Computed values

compound & space group & case & method & remark & result & experimental value \\
\hline
(112)-oriented tetragonal BaCuSF surface & P4/nmm, #129 & - & r2SCAN & - & surface energy σ 0.52 J/m2 & - \\
Mo9S26 & Cm & - & r2SCAN+rVV10 & - & ΔE_f -0.74 eV per atom & - \\
CdTe & Pm-3n & - & r2SCAN+rVV10 & - & density 4.60 g/cm³; E_hull (compound itself excluded from the hull) 153 meV atom⁻¹; cohesion energy 2.28 eV per atom & CdTe (cubic, F-43m): density = 5.86 g/cm³; CdTe (zincblende, F-43m): cohesive energy = 2.08 eV per atom \\
HgBeTe2 & I-42d & - & r2SCAN+rVV10 & - & calculated smallest direct band-gap energy E_g,dir 1.47 eV & - \\
(100)-oriented triclinic Sr₂₄HfOsW₆N₃₂ surface & P1, #1 & - & r2SCAN & may be polar & surface energy σ 0.83 J/m2 & - \\
(100)-oriented tetragonal KNa₃Ge₁₂P₁₂ surface & P4/m, #83 & - & r2SCAN+rVV10 & - & IP 3.39 eV & - \\
(010)-oriented triclinic Au₂SiS₃ surface & P1̄, #2 & - & r2SCAN+rVV10 & - & surface energy σ 0.44 J/m2 & - \\
monoclinic Ta₆C₅ & C2/m, #12 & - & r2SCAN & - & ΔE_f -0.71 eV per atom & - \\
tetragonal WReSi₄ & P4/mmm, #123 & - & r2SCAN & - & density 10.09 g/cm³; E_hull (compound itself excluded from the hull) 103 meV atom⁻¹; cohesion energy 5.94 eV per atom; Fermi-level density of states 0.31 per eV per atom & - \\
(001)-oriented monoclinic MgSnO₂(OH)₂ surface & Pm, #6 & - & r2SCAN+rVV10 & may be polar & surface energy σ 1.23 J/m2 & - \\
(001)-oriented tetragonal LiCuO₂ surface & P4̄m2, #115 & - & r2SCAN+U+rVV10 & - & surface energy σ 0.31 J/m2 & - \\
monoclinic Mg₈Cd₈Zn₁₆GeTe₃₁ & Cm, #8 & - & HSEsol & - & ΔE_f -0.61 eV per atom & - \\
(021)-oriented monoclinic Zn₁₉Hf₂₀N₄₀ surface & Cm, #8 & - & r2SCAN & - & surface energy σ 1.50 J/m2 & - \\
rhombohedral KBe₄P₃ & R3̄m, #166 & - & r2SCAN & - & ΔE_f -0.42 eV per atom & - \\
triclinic Sc₇Ti₂₂TaW₃N₃₃ & P1, #1 & - & r2SCAN & - & shear elastic modulus 184 GPa; elastic modulus 450 GPa & - \\
tetragonal GaPaSe₄ & I4₁/a, #88 & - & r2SCAN & - & calculated smallest direct band-gap energy E_g,dir 0.77 eV & - \\
Ac4AsSe3 & Pm-3m & - & r2SCAN & - & ΔE_f -2.09 eV per atom & - \\
triclinic Ag₁₀GaAl₅F₂₈ & P1̄, #2 & - & HSE06 & - & calculated smallest direct band-gap energy E_g,dir 3.81 eV; calculated band gap in the presence of spin-orbit coupling 3.67 eV & - \\
tetragonal Th₂N₂Te & P4₂/nmc, #137 & - & r2SCAN & - & calculated E_gap 2.01 eV & - \\
ScAlTeS2 & P-3m1 & - & HSE06+D3 & - & average volume per atom 24.0 Å^3/atom & - \\
monoclinic TiGe₂F₈ & P2₁/c, #14 & - & r2SCAN+rVV10 & - & average volume per atom 13.3 Å^3/atom & - \\
NiCoRh4O8 & F-43m & (100) surface & r2SCAN & may be polar & surface energy σ 1.69 J/m2 & - \\
orthorhombic Ni₂SnGe & Pmmn, #59 & - & r2SCAN & - & ΔE_f -0.22 eV per atom & - \\
YHfF7 & P21 & interstitial Ag & r2SCAN & in a cell of 18 atoms & binding energy (BE) of one additional Ag atom -3.00 eV; relaxation volume Ω_rel of an interstitial silver atom 0.9 Å3 & - \\
hexagonal Ti₄C₃F & P6₃/mmc, #194 & - & r2SCAN & - & density 4.72 g/cm³; cohesion energy 6.58 eV per atom; Fermi-level density of states 0.621 per eV per atom & - \\
(101̄2)-oriented hexagonal Sc₂CSe surface & P6₃/mmc, #194 & - & r2SCAN & - & surface energy σ 1.32 J/m2 & - \\
rhombohedral Ra₄TiO₆ & R3̄c, #167 & - & HSE06 & - & calculated E_gap 3.50 eV & - \\
RhPt3Sb4 & P2/m & - & r2SCAN & - & density 11.96 g/cm³; E_hull (compound itself excluded from the hull) 10 meV atom⁻¹; cohesion energy 4.53 eV per atom; Fermi-level density of states 0.41 per eV per atom & - \\
(310)-oriented cubic Sr₂In₂S₃ surface & I2₁3, #199 & - & r2SCAN+rVV10 & - & surface energy σ 0.64 J/m2 & - \\
orthorhombic Mg₆PtO₈ & Cmcm, #63 & - & HSE06 & - & magnetic moment 0.00 μB/atom & - \\
(110)-oriented orthorhombic ZnIn₂GeN₄ surface & Pmn2₁, #31 & - & r2SCAN & on (110), with the saddle 1.38 eV below the gas & dissociative adsorption barrier of gas-phase H₂O with the functional used in this calculation 0.00 eV & - \\
(112̄0)-oriented rhombohedral Mo₂B₉P₁₃ surface & R3m, #160 & - & r2SCAN & - & work function φ 4.91 eV & - \\